DFT results

At the r²SCAN+rVV10 level, a T-phase (P42/nmc) HfO2 (101) film with 6 layers of metal ions and vacuum on both sides (indexed on a 3.6 × 3.6 × 5.2 Å cell, with 2 H2O taken up on each face, doped with 2 Gd for Hf and 1 O vacancy per 45 Å² cell, dopants in the second cation layer at the face with the lower vacuum level before doping) (remark: not checked against measurements) shows a solution energy E_sol referenced to C-type Gd2O3 and monoclinic HfO2 of -0.439 eV per Gd.
At the PBEsol on r²SCAN+rVV10 geometries level, a free-standing rutile (P42/mnm) TiO2(110) slab with 6 cation layers (2 Gd_Ti and 1 V_O in a bare 2×1 cell of 38 Å², dopants in the first subsurface cation layer) (remark: not checked against measurements) shows a solution energy (taking up bixbyite Gd2O3 and giving off rutile TiO2) of 0.367 eV per Gd and a Δ(E_vac,near − E_vac,far) on doping (faces near to and far from the dopants) of 0.30 eV.
At the r²SCAN on r²SCAN+rVV10 geometries level, an unsupported (001) nanosheet comprising 6 cationic layers of orthorhombic Pca21-ZrO2 (P along [001], 1×2 supercell, 2 each of OH⁻ on the (+) polar surface and H⁺ on the (−) polar surface, Zr-site doping with 2 Gd plus 1 O vacancy per 53 Å² supercell, Gd in cation layer 1 counted from the (+) surface) (remark: not checked against measurements; includes a lasting rearrangement of the host) shows a solution energy E_sol referenced to C-type Gd2O3 and monoclinic ZrO2 of -0.316 eV per Gd.